Calculations on SrCO$_{3}$ in No. 160 with r2SCAN+rVV10 yield a net moment of 0.0 μB per atom.
With r2SCAN, we obtain for Mg2Ti2GaB5 in P-3m1 a net moment of 0.0 μB per atom.
Calculations on Sc$_{2}$MnRh in No. 225 with r2SCAN yield a net moment of 1.0 μB per atom.
With vdW-DF-cx, we obtain for SrBi$_{2}$Se$_{4}$ in No. 166 a net moment of 0.0 μB per atom.